Computed values

Si₂N₂O (disilicon dinitride oxide) [Cmc2₁, orthorhombic], nearest-neighbor F_O–Va_Si pair
functional: r2SCAN meta-GGA
remark: the host may rearrange around F_O–v_Si(+1); the host may rearrange around F_O–v_Si(0)
transition level ε(0/+) measured from the VBM: 1.81 eV

In2MoO6 [P42/mnm], Mg on In's site
functional: HSE06 hybrid DFT
remark: further charges may be stable
transition level ε(−/0) measured from the VBM: 0.88 eV
transition level ε(−/0) measured down from the CBM: 1.44 eV

IrS₂ (iridium(IV) sulfide) [Pnma, orthorhombic], Br_S, site 4c at 0.49 0.25 0.72
functional: HSE06 hybrid DFT
remark: further charges may be stable
transition level ε(0/+) measured from the VBM: 1.08 eV
transition level ε(0/+) measured down from the CBM: 0.06 eV

As2 Li1 Nb1 O7 [P1, triclinic], Hᵢ
functional: HSE06 hybrid DFT
transition level ε(−/+) measured from the VBM: 2.91 eV
transition level ε(−/+) measured down from the CBM: 1.38 eV

chalcopyrite zinc tin nitride [I4̄2d, tetragonal], Va_Sn
functional: r²SCAN with HSE06 band edges
remark: further charges may be stable
transition level ε(+/2+) measured from the VBM: 1.13 eV
transition level ε(+/2+) measured down from the CBM: 0.04 eV

CdAlSbS [R3m], Al vacancy
functional: r²SCAN+rVV10 with HSE06 band edges
remark: further charges may be stable
transition level ε(−/+) measured from the VBM: 0.18 eV
transition level ε(−/+) measured down from the CBM: 0.87 eV
transition level ε(2−/−) measured from the VBM: 0.95 eV
transition level ε(2−/−) measured down from the CBM: 0.10 eV

pyrochlore-type scandium pyrosilicate, Va_Sc
functional: r²SCAN with HSE06 band edges
transition level ε(3−/2−) measured from the VBM: 1.57 eV
transition level ε(3−/2−) measured down from the CBM: 4.11 eV

Cu1 O1 Sb1 Se2 Sr1 [P2₁/m, monoclinic], F_Se, site 2e at 0.58 0.25 0.71
functional: r²SCAN with HSE06 band edges
transition level ε(−/+) measured from the VBM: 1.04 eV
transition level ε(−/+) measured down from the CBM: 0.82 eV
transition level ε(2−/−) measured from the VBM: 1.69 eV
transition level ε(2−/−) measured down from the CBM: 0.18 eV
transition level ε(3−/2−) measured from the VBM: 1.77 eV
transition level ε(3−/2−) measured down from the CBM: 0.09 eV

clinopyroxene calcium magnesium disilicate, Mn_Mg
functional: r²SCAN with HSE06 band edges
transition level ε(+/2+) measured from the VBM: 1.59 eV
transition level ε(+/2+) measured down from the CBM: 5.42 eV
transition level ε(0/+) measured from the VBM: 2.93 eV
transition level ε(0/+) measured down from the CBM: 4.08 eV

orthorhombic barium metagermanate, Oᵢ
functional: DD-RSH-CAM
transition level ε(+/2+) measured from the VBM: 1.21 eV
transition level ε(+/2+) measured down from the CBM: 6.42 eV
transition level ε(0/+) measured from the VBM: 2.75 eV
transition level ε(0/+) measured down from the CBM: 4.87 eV
transition level ε(−/0) measured from the VBM: 4.68 eV
transition level ε(−/0) measured down from the CBM: 2.95 eV

Ag1 As1 O5 Sn1 [C2/c, monoclinic], Mo_As
functional: HSE06 hybrid DFT
remark: further charges may be stable
transition level ε(0/+) measured from the VBM: 2.19 eV
transition level ε(0/+) measured down from the CBM: 0.11 eV

4H-carborundum [P6₃mc, hexagonal], nearest-neighbor Sc_Si–Cᵢ pair
functional: HSE06 hybrid DFT
transition level ε(0/+) measured from the VBM: 1.58 eV
transition level ε(0/+) measured down from the CBM: 1.56 eV
transition level ε(−/0) measured from the VBM: 2.04 eV
transition level ε(−/0) measured down from the CBM: 1.10 eV
transition level ε(2−/−) measured from the VBM: 2.68 eV
transition level ε(2−/−) measured down from the CBM: 0.46 eV

Ba2 Bi2 Ca1 [Cmc2₁, orthorhombic], Baᵢ
functional: r²SCAN+rVV10 with HSE06 band edges
remark: further charges may be stable
transition level ε(+/2+) measured from the VBM: 1.16 eV
transition level ε(+/2+) measured down from the CBM: 0.21 eV

titanite-type CaGe₂O₅ [C2/c, monoclinic], Al_Ge, site 4a at 0 0 0
functional: r²SCAN with HSE06 band edges
remark: further charges may be stable
transition level ε(−/0) measured from the VBM: 1.67 eV
transition level ε(−/0) measured down from the CBM: 2.96 eV

CdTe (cadmium(II) telluride) [P6₄22, hexagonal], Te_Cd
functional: DD-RSH-CAM
transition level ε(+/2+) measured from the VBM: 0.22 eV
transition level ε(+/2+) measured down from the CBM: 0.92 eV
transition level ε(0/+) measured from the VBM: 0.54 eV
transition level ε(0/+) measured down from the CBM: 0.59 eV
transition level ε(−/0) measured from the VBM: 1.02 eV
transition level ε(−/0) measured down from the CBM: 0.11 eV

LiNbO3-type zinc metagermanate, Sb_Ge
functional: r²SCAN with HSE06 band edges
transition level ε(0/+) measured from the VBM: 3.67 eV
transition level ε(0/+) measured down from the CBM: 0.01 eV